According to r²SCAN, cubic La3RuPb [Pm-3m, cubic] has a density of 7.428 g/cm³, an average nearest-neighbor distance of 2.952 angstrom, an a of 5.452 angstrom and a mean Pb-site bond distance (CN = 12) of 3.855 angstrom.